Simulation summary

Sn atom occupying an Zr site in amorphous Zr41Si11N48, mean over sites by r²SCAN (remark: not checked against measurements; a learned potential made the glass; some hops end in hardly any well; sites were chosen for an easy hop of the host's atom) => barrier to hop into a neighbouring Zr vacancy 1.00 eV